DFT results

With LAK on r2SCAN geometries, we obtain for an O atom (bonded to 2 In and 1 Zn; to 2 In, 1 Ga and 1 Zn without the defect; 1.74 Å from the defect) at interstitial H (charge -1; as a hydroxyl; nearest metals In at 2.5 Å, Ga at 2.6 Å, In at 2.8 Å, In at 2.8 Å and Zn at 2.9 Å) in low-density a-InGaZnO4 (ρ = 5.53 g/cm³) (remark: such values missed their lab check; a learned potential made the glass; it may ionize in a larger cell; metals trap two of the electrons, and in HSE06 such forms are almost never as stable as charge +1) a ¹⁷O quadrupolar coupling constant C_Q of 3.10 MHz.

Calculations on an O atom (bonded to 3 In; 3.16 Å from the defect) at an O vacancy holding one H (charge -1; as H on metal; the missing O was bonded to 3 In and 1 Zn; nearest metals Zn at 1.9 Å, In at 2.2 Å, In at 2.2 Å, In at 2.8 Å and Zn at 3.5 Å) in amorphous 2:1:1 indium-gallium-zinc oxide with DFT-r2SCAN (remark: such values missed their lab check; a learned potential made the glass; it may ionize in a larger cell; metals trap two of the electrons, and in HSE06 such forms are almost never as stable as charge +1) yield a ¹⁷O quadrupolar coupling constant C_Q of 4.99 MHz and a η (EFG) of 0.47.

Calculations on an O atom (bonded to 2 Ga and 1 Zn; 2.67 Å from the defect) at an O vacancy holding one H (charge -1; as H on metal; the missing O was bonded to 1 In and 2 Ga; nearest metals Ga at 1.8 Å, Ga at 2.0 Å, Ga at 2.8 Å, In at 3.0 Å and Zn at 3.3 Å) in amorphous 1:3:2 indium-gallium-zinc oxide with LAK on r2SCAN geometries (remark: such values missed their lab check; a learned potential made the glass; metals trap two of the electrons, and in HSE06 such forms are almost never as stable as charge +1; includes a lasting rearrangement of the glass) yield a ¹⁷O quadrupolar coupling constant C_Q of 5.46 MHz.

With DFT-r2SCAN, we obtain for an O atom (bonded to 3 In and 1 Ga; 2.77 Å from the defect) at an O vacancy (charge 0; the missing O was bonded to 4 In; nearest metals In at 1.7 Å, In at 2.3 Å, In at 2.6 Å, In at 2.7 Å and Ga at 3.4 Å) in amorphous 10:1:1 indium-gallium-zinc oxide (remark: such values missed their lab check; a learned potential made the glass; it may ionize in a larger cell) a ¹⁷O quadrupolar coupling constant C_Q of 2.31 MHz and a η (EFG) of 0.55.

With HSE06 on r2SCAN geometries, we obtain for an O atom (bonded to 1 In, 1 Ga and 1 Zn at 1.83 to 2.14 Å) in amorphous 2:1:2 indium-gallium-zinc oxide (quenched sample no. 2, free of defects) (remark: such values missed their lab check; a learned potential made the glass) a ¹⁷O quadrupolar coupling constant C_Q of -3.53 MHz.

With HSE06 on r2SCAN geometries, we obtain for an O atom (bonded to 2 In and 1 Ga; 2.41 Å from the defect) at interstitial H (charge -1; as a hydroxyl; nearest metals In at 2.6 Å, In at 2.7 Å, In at 2.8 Å, In at 2.9 Å and In at 3.1 Å) in amorphous indium gallium oxide with an atomic In:Ga ratio of 3:1 (remark: such values missed their lab check; a learned potential made the glass; it may ionize in a larger cell; metals trap two of the electrons, and in HSE06 such forms are almost never as stable as charge +1) a ¹⁷O quadrupolar coupling constant C_Q of 5.40 MHz.

Calculations on an O atom (bonded to 2 In and 2 Zn; 3.26 Å from the defect) at an O vacancy (charge +2; the missing O was bonded to 1 In and 3 Zn; nearest metals Zn at 2.0 Å, Zn at 2.3 Å, In at 2.6 Å, Zn at 2.7 Å and Zn at 3.3 Å) in amorphous indium zinc oxide with an atomic In:Zn ratio of 1:3 with HSE06 on r2SCAN geometries (remark: such values missed their lab check; a learned potential made the glass; the sign means little, as η is near 1) yield a ¹⁷O quadrupolar coupling constant C_Q of 3.91 MHz.

Calculations on an O atom (bonded to 1 In, 1 Ga and 1 Zn; 3.03 Å from the defect) at an O vacancy holding one H (charge -1; as H on metal; the missing O was bonded to 1 In and 2 Zn; nearest metals Zn at 1.9 Å, Zn at 2.3 Å, Zn at 2.9 Å, In at 2.9 Å and Zn at 3.3 Å) in amorphous 1:1:2 indium-gallium-zinc oxide with DFT-r2SCAN (remark: such values missed their lab check; a learned potential made the glass; it may ionize in a larger cell; metals trap two of the electrons, and in HSE06 such forms are almost never as stable as charge +1; includes a lasting rearrangement of the glass) yield a ¹⁷O quadrupolar coupling constant C_Q of 4.11 MHz and a η (EFG) of 0.40.